## TaSi₂ (P6₂22), Be(Si) defect
r²SCAN results
net Bader charge of beryllium: 1.13 e
Be magnetic moment: 0 μ_B
V_rel: -1.9 Å³
d_min(Be-Si): 2.46 Å
d_min(Be-Ta): 2.62 Å

## wurtzite GaN (P6₃mc), As(N)–Be(Ga) center, charge +1, atom: Be with 3 N at 1.68 to 1.74 Å and 1 As at 2.21 Å, part of the defect
r²SCAN results
net Bader charge on Be in the ground state: 1.68 e

## WSi2 (I4/mmm), Be migration by the interstitial mechanism
r²SCAN results
Bader charge of Be in the lowest-energy configuration: 1.39 e
magnetic moment of Be in the lowest-energy state: 0 μ_B
ground-state relaxation volume: 9.2 Å³
shortest Be–Si interatomic distance in the most stable configuration: 2.01 Å
shortest Be–W interatomic distance in the most stable configuration: 2.50 Å